ordered Cd$_{0.5}$Zn$_{0.5}$SiAs$_2$ [I$\bar{4}$] by LDA => hole conductivity effective mass (directional harmonic mean) 0.155 m_0, shear modulus (VRH average) 38.65 GPa, aggregate Young's modulus Y (VRH) 98.82 GPa, elastic stiffness constant C$_{11}$ 112.2 GPa, elastic stiffness constant C$_{12}$ 55.43 GPa, elastic stiffness constant C$_{13}$ 57.93 GPa